Calculated properties

## NbS [P-6m2], +1.5% biaxial strain in the (0001) plane
HSE06 hybrid DFT results
density of states within about 0.2 eV of the Fermi level: 0.532 states/eV per atom
mean Fermi velocity: 6.550 10⁵ m/s
energy relative to the unstrained cell: 7.492 meV/atom
mean in-plane stress, positive in tension: 5.080 GPa

## tetragonal Co3Mo2Al [P4/mmm, No. 123], same cell size and shape as Ti3Mo2Al
PBEsol+SOC results
density of states within about 0.2 eV of the Fermi level: 1.171 states/eV per atom
largest spin moment on one atom: 1.651 μB
largest orbital moment on one atom, in size: 0.105 μB

## orthorhombic Mn3Fe2Ni2 [Imm2, No. 44]
DFT (PBEsol) results
remark: doubtful
density of states within about 0.2 eV of the Fermi level: 1.126 states/eV per atom
spin polarisation near the Fermi level: 12.20 %
largest spin moment on one atom: 2.037 μB

## Bi [Pnma], started as Pnma
PBEsol+D3(BJ) results
remark: doubtful: the k-mesh, or the interpolation on it, may be too coarse
density of states within about 0.2 eV of the Fermi level: 0.447 states/eV per atom
mean Fermi velocity: 6.080 10⁵ m/s

## alpha-Ti [P6_3/mmc, No. 194]
DFT (PBEsol) results
density of states within about 0.2 eV of the Fermi level: 1.130 states/eV per atom
mean Fermi velocity: 2.486 10⁵ m/s

## tetragonal Sr2Ni4Si3 [I-4m2, No. 119]
DFT-LDA results
remark: doubtful
density of states within about 0.2 eV of the Fermi level: 0.851 states/eV per atom

## cubic Ta6PdPt [Pm-3, No. 200], -1.6% strain applied along the [111] axis
DFT (PBEsol) results
density of states within about 0.2 eV of the Fermi level: 1.034 states/eV per atom
energy relative to the unstrained cell: 2.870 meV/atom
uniaxial stress, positive in tension: -3.369 GPa

## tetragonal Mn6ZnGeN2 [P4/mmm, No. 123]
r2SCAN meta-GGA results
density of states within about 0.2 eV of the Fermi level: 0.479 states/eV per atom
spin polarisation near the Fermi level: -55.15 %
largest spin moment on one atom: 3.453 μB

## CrPt4 [I4/m]
MS0 results
remark: not the ground state
density of states within about 0.2 eV of the Fermi level: 1.248 states/eV per atom
spin polarisation near the Fermi level: 5.95 %
largest spin moment on one atom: 2.484 μB

## tetragonal VCuIn2 [P4/mmm, No. 123]
PBEsol+SOC results
density of states within about 0.2 eV of the Fermi level: 0.582 states/eV per atom

## CoNiIr [P3m1]
DFT (PBEsol) results
density of states within about 0.2 eV of the Fermi level: 1.448 states/eV per atom
mean Fermi velocity: 2.825 10⁵ m/s
spin polarisation near the Fermi level: -25.25 %
largest spin moment on one atom: 1.680 μB

## tetragonal Ag5Li3 [P4/mmm, No. 123], at 3 GPa
WC results
density of states within about 0.2 eV of the Fermi level: 0.331 states/eV per atom

## cubic ScAuPd4 [F-43m, No. 216], same cell size and shape as ErAuPd4
PBEsol+U results
density of states within about 0.2 eV of the Fermi level: 0.649 states/eV per atom

## cubic Sr2ScCuO6 [Fm-3m, No. 225]
LAK results
density of states within about 0.2 eV of the Fermi level: 0.362 states/eV per atom

## rhombohedral Ti2V2C3 [R3m, No. 160], (0001) in-plane biaxial strain of -2%
WC results
density of states within about 0.2 eV of the Fermi level: 0.462 states/eV per atom

## Ta3Os [Pm-3n]
OFR2 results
density of states within about 0.2 eV of the Fermi level: 0.580 states/eV per atom

## Fe6BSi2 [P-62m], -1.5% biaxial strain in the (0001) plane
DFT (PBEsol) results
density of states within about 0.2 eV of the Fermi level: 0.603 states/eV per atom
spin polarisation near the Fermi level: -32.16 %
largest spin moment on one atom: 2.189 μB
energy relative to the unstrained cell: 5.041 meV/atom
mean in-plane stress, positive in tension: -4.961 GPa

## orthorhombic Y4Sb3Te [Pmm2, No. 25]
WC results
density of states within about 0.2 eV of the Fermi level: 0.368 states/eV per atom

## RbRuO3 [R-3m]
DFT-LDA results
density of states within about 0.2 eV of the Fermi level: 0.472 states/eV per atom

## orthorhombic Cr3Zn [Cmmm, No. 65]
rev-vdW-DF2 results
density of states within about 0.2 eV of the Fermi level: 0.698 states/eV per atom
mean Fermi velocity: 3.532 10⁵ m/s

## rhombohedral Y3P2 [R-3m, No. 166]
DFT (PBEsol) results
density of states within about 0.2 eV of the Fermi level: 0.730 states/eV per atom
shear modulus (Hill average): 22.97 GPa
Young's modulus (Hill average): 61.33 GPa
elastic constant C11: 122.0 GPa
elastic constant C12: 34.07 GPa
elastic constant C13: 33.44 GPa

## orthorhombic Sc2NbSb [Ama2, No. 40]
v2-sregTM results
density of states within about 0.2 eV of the Fermi level: 1.049 states/eV per atom

## AuAg4Zn4 [I4/mmm]
DFT-LDA results
density of states within about 0.2 eV of the Fermi level: 0.288 states/eV per atom

## orthorhombic Ba3Ga2Ge2 [Immm, No. 71], (001) biaxial strain, ε_∥ = +2.4%, ε_⊥ = 0
DFT (PBEsol) results
density of states within about 0.2 eV of the Fermi level: 0.402 states/eV per atom
energy relative to the unstrained cell: 9.145 meV/atom
mean in-plane stress, positive in tension: 1.953 GPa